DFT results

compound  symmetry  method  net magnetic moment [μB/atom]
tetragonal AlFe3V2  P4/mmm, tetragonal  optPBE-vdW  0.1